Computed values

Compound; Symmetry; Case; Method; Result
Li4Pd2HF; P3m1; -; r2SCAN; energy of formation -1.09 eV/atom
lanthanum cobalt nitride LaCoN3; No. 12; temperature: 300, grain: 50; r2SCAN; "lattice thermal conductivity in its best direction at 300 K by the Boltzmann equation in r2SCAN 4.47 W/(m K); lattice thermal conductivity in its worst direction at 300 K by the Boltzmann equation in r2SCAN 2.30 W/(m K); ratio of the best direction's lattice thermal conductivity to the worst's at 300 K by the Boltzmann equation in r2SCAN 1.94; mean lattice thermal conductivity with one isotope of each element at 300 K by the Boltzmann equation in r2SCAN 3.06 W/(m K); mean width of the phonons, as a share of their frequency, at 300 K by the Boltzmann equation in r2SCAN 3.0 %; share of the lattice thermal conductivity that is tunnelling between modes at 300 K by the Boltzmann equation in r2SCAN 6 %"
strontium indium germanide Sr3In2Ge; No. 63; -; r2SCAN+rVV10; "share of sunlight that a flat surface absorbs 53 %; plasmonic quality −ε1/ε2 at 633 nm 0.00; reflectance at 633 nm 45 %; transmittance of daylight through a film 10 nm thick 28 %; contrast of the reflectance between polarisations at 633 nm 24 points"
perovskite lanthanum scandium oxide; -; -; r2SCAN; "shear modulus 86 GPa; Young's modulus 221 GPa"